Formula; Case; Functional; Remark; Result
unpassivated (110) face of rutile-structured SnO2; ordered monolayer of the thiol C7H8S (R-SH → RS* + H*, R = benzyl, H* on a surface anion), areal density 4.66 nm⁻², 2-molecule supercell; rev-vdW-DF2; "this kind of calculation missed its lab check; sensitive to the slab's thickness; such changes were mostly too negative; may be far off, as the layer closes the slab's gap"; work function shift relative to the uncoated surface, from the vacuum potential step in the absence of band bending -2.74 eV
unpassivated (110) face of rutile-structured TiO2; ordered monolayer of the amine C12H27N (R-NH2 → RNH2*, R = dodecyl), areal density 3.49 nm⁻², 2-molecule supercell; r2SCAN+rVV10 on rev-vdW-DF2 geometries; "this kind of calculation missed its lab check; sensitive to the slab's thickness; such changes were mostly too negative"; work function shift relative to the uncoated surface, from the vacuum potential step in the absence of band bending -2.17 eV
pristine m-HfO2(001); ordered monolayer of the thiol C11H22S (R-SH → RS* + H*, R = undec-10-enyl, H* on a surface anion), areal density 3.79 nm⁻², 1-molecule supercell; optB88-vdW on rev-vdW-DF2 geometries; "this kind of calculation missed its lab check; such changes were mostly too negative; the surface may rebuild to a lower form"; work function shift relative to the uncoated surface, from the vacuum potential step in the absence of band bending -0.22 eV
adsorbate-free Ag(111) surface; ordered monolayer of the alcohol C4H10O (R-OH → RO* + ½ H2, R = butyl), areal density 5.56 nm⁻², 2-molecule supercell; rev-vdW-DF2; "this kind of calculation missed its lab check; such changes were mostly too negative"; work-function modification Δϕ due to the coating -0.71 eV
bare (10-10)-oriented GaN surface; ordered monolayer of the thiol C11H22S (R-SH → RS* + H*, R = undec-10-enyl, H* on a surface anion), areal density 3.04 nm⁻², 1-molecule supercell; rev-vdW-DF2; "this kind of calculation missed its lab check; such changes were mostly too negative"; work function shift relative to the uncoated surface, from the vacuum potential step in the absence of band bending -0.01 eV
bare (100)-oriented MgO surface; ordered monolayer of the alcohol C8H18O (R-OH → RO* + H*, R = octyl, H* on a surface anion), areal density 3.79 nm⁻², 1-molecule supercell; r2SCAN+rVV10 on rev-vdW-DF2 geometries; "this kind of calculation missed its lab check; such changes were mostly too negative; protons moved, so the layer isn't quite the equation's product"; work function shift relative to the uncoated surface, from the vacuum potential step in the absence of band bending -0.46 eV
adsorbate-free Ta(110) surface; ordered monolayer of the carboxylic acid C7H5F9O2 (R-COOH → RCOO* + ½ H2, R = 1H,1H,2H,2H-perfluorohexyl), areal density 3.72 nm⁻², 2-molecule supercell; r2SCAN+rVV10 on rev-vdW-DF2 geometries; "this kind of calculation missed its lab check; such changes were mostly too negative; a carboxylate has bent over, and binds through its carbon too"; work-function modification Δϕ due to the coating 0.48 eV
bare θ-TaN(0001), ending in Ta; ordered monolayer of the carboxylic acid C9H18O2 (R-COOH → RCOO* + ½ H2, R = octyl), 4.48 molecules per nm², 1 per cell; optB88-vdW on rev-vdW-DF2 geometries; "this kind of calculation missed its lab check; such changes were mostly too negative; noisy by about 0.05 eV; a carboxylate has bent over, and binds through its carbon too"; work-function modification Δϕ due to the coating -2.31 eV
adsorbate-free Pt(111) surface; ordered monolayer of the carboxylic acid C19H38O2 (R-COOH → RCOO* + ½ H2, R = octadecyl), areal density 4.28 nm⁻², 2-molecule supercell; rev-vdW-DF2; "this kind of calculation missed its lab check; such changes were mostly too negative"; work-function modification Δϕ due to the coating -2.02 eV
clean h-La2O3(0001) surface; ordered monolayer of the carboxylic acid C19H38O2 (R-COOH → RCOO* + H*, R = octadecyl, H* on a surface anion), areal density 4.99 nm⁻², 2-molecule supercell; rev-vdW-DF2; "this kind of calculation missed its lab check; such changes were mostly too negative; includes a rearrangement of the surface"; work function shift relative to the uncoated surface, from the vacuum potential step in the absence of band bending -0.39 eV
adsorbate-free Au(111) surface; ordered monolayer of the alcohol C4H10O (R-OH → RO* + ½ H2, R = butyl), areal density 3.92 nm⁻², 2-molecule supercell; optB88-vdW on rev-vdW-DF2 geometries; "this kind of calculation missed its lab check; such changes were mostly too negative; noisy by about 0.05 eV; without the herringbone reconstruction"; work-function modification Δϕ due to the coating -0.97 eV
bare AlN(10-10); ordered monolayer of the carboxylic acid C7HF5O2 (R-COOH → RCOO* + H*, R = pentafluorophenyl, H* on a surface anion), 3.24 molecules per nm², 2 per cell; rev-vdW-DF2; "this kind of calculation missed its lab check; such changes were mostly too negative"; work function shift relative to the uncoated surface, from the vacuum potential step in the absence of band bending -0.75 eV
bare (110)-oriented NiAl surface; ordered monolayer of the thiol C10H5F17S (R-SH → RS* + ½ H2, R = 1H,1H,2H,2H-perfluorodecyl), areal density 3.46 nm⁻², 2-molecule supercell; optB88-vdW on rev-vdW-DF2 geometries; "this kind of calculation missed its lab check; such changes were mostly too negative; noisy by about 0.05 eV"; work-function modification Δϕ due to the coating 0.10 eV
bare wurtzite ZnO(10-10); ordered monolayer of the carboxylic acid C3H6O2 (R-COOH → RCOO* + H*, R = ethyl, H* on a surface anion), 2.98 molecules per nm², 1 per cell; optB88-vdW on rev-vdW-DF2 geometries; "this kind of calculation missed its lab check; such changes were mostly too negative"; work function shift relative to the uncoated surface, from the vacuum potential step in the absence of band bending -1.15 eV
bare Co(0001); ordered monolayer of the thiol C6H5F9S (R-SH → RS* + ½ H2, R = 1H,1H,2H,2H-perfluorohexyl), 3.17 molecules per nm², 1 per cell; r2SCAN+rVV10 on rev-vdW-DF2 geometries; "this kind of calculation missed its lab check; such changes were mostly too negative"; work-function modification Δϕ due to the coating -0.78 eV
adsorbate-free Cu(100) surface; ordered monolayer of the phosphonic acid C2H7O3P (R-PO(OH)2 → RPO3H* + ½ H2, R = ethyl), areal density 4.51 nm⁻², 2-molecule supercell; rev-vdW-DF2; "this kind of calculation missed its lab check; such changes were mostly too negative"; work-function modification Δϕ due to the coating -0.98 eV
bare β-Mo2N(001); ordered monolayer of the phosphonic acid C6H7O3P (R-PO(OH)2 → RPO3H* + ½ H2, R = phenyl), 3.69 molecules per nm², 2 per cell; BEEF-vdW on rev-vdW-DF2 geometries; "this kind of calculation missed its lab check; r2SCAN+rVV10's magnetism here may be an artefact; such changes were mostly too negative; protons moved, so the layer isn't quite the equation's product"; work-function modification Δϕ due to the coating -1.10 eV
bare Al(111); ordered monolayer of the thiol C11H25NS (R-SH → RS* + ½ H2, R = 11-aminoundecyl), 4.84 molecules per nm², 1 per cell; BEEF-vdW on rev-vdW-DF2 geometries; "this kind of calculation missed its lab check; such changes were mostly too negative; a thicker slab binds a little more weakly"; work-function modification Δϕ due to the coating -1.22 eV
adsorbate-free Mo(110) surface; ordered monolayer of the alcohol C10H5F17O (R-OH → RO* + ½ H2, R = 1H,1H,2H,2H-perfluorodecyl), areal density 3.58 nm⁻², 1-molecule supercell; r2SCAN+rVV10 on rev-vdW-DF2 geometries; "this kind of calculation missed its lab check; such changes were mostly too negative"; work-function modification Δϕ due to the coating 0.19 eV
bare tetragonal SrTiO3(001), TiO2-ended; ordered monolayer of the carboxylic acid C11H5F17O2 (R-COOH → RCOO* + H*, R = 1H,1H,2H,2H-perfluorodecyl, H* on a surface anion), areal density 3.3 nm⁻², 1-molecule supercell; optB88-vdW on rev-vdW-DF2 geometries; "this kind of calculation missed its lab check; such changes were mostly too negative"; work function shift relative to the uncoated surface, from the vacuum potential step in the absence of band bending 0.88 eV
bare Ir(111); ordered monolayer of the phosphonic acid C2H7O3P (R-PO(OH)2 → RPO3H* + ½ H2, R = ethyl), 3.93 molecules per nm², 1 per cell; optB88-vdW on rev-vdW-DF2 geometries; "this kind of calculation missed its lab check; such changes were mostly too negative; noisy by about 0.05 eV"; work-function modification Δϕ due to the coating -1.99 eV
bare (110)-oriented RuAl surface; ordered monolayer of the phosphonic acid C6H2F5O3P (R-PO(OH)2 → RPO3H* + ½ H2, R = pentafluorophenyl), areal density 3.99 nm⁻², 2-molecule supercell; BEEF-vdW on rev-vdW-DF2 geometries; "this kind of calculation missed its lab check; r2SCAN+rVV10's magnetism here may be an artefact; such changes were mostly too negative"; work-function modification Δϕ due to the coating -0.25 eV
adsorbate-free Ru(10-10) surface; ordered monolayer of the phosphonic acid C12H27O3P (R-PO(OH)2 → RPO3H* + ½ H2, R = dodecyl), areal density 3.49 nm⁻², 2-molecule supercell; optB88-vdW on rev-vdW-DF2 geometries; "this kind of calculation missed its lab check; such changes were mostly too negative; noisy by about 0.05 eV"; work-function modification Δϕ due to the coating -1.24 eV
α-Al2O3 (surface orientation (1-102), no adsorbates); ordered monolayer of the carboxylic acid C9H18O2 (R-COOH → RCOO* + H*, R = octyl, H* on a surface anion), areal density 2.74 nm⁻², 2-molecule supercell; r2SCAN+rVV10 on rev-vdW-DF2 geometries; "this kind of calculation missed its lab check; such changes were mostly too negative"; work function shift relative to the uncoated surface, from the vacuum potential step in the absence of band bending -0.99 eV